Ba4SiGe3 (No. 8), +1.6% [010] uniaxial strain, lateral dimensions fixed | hybrid DFT (HSE06) | density of states within about 0.2 eV of the Fermi level: 0.212 states/eV per atom | energy relative to the unstrained cell: 1.668 meV/atom | uniaxial stress, positive in tension: 0.997 GPa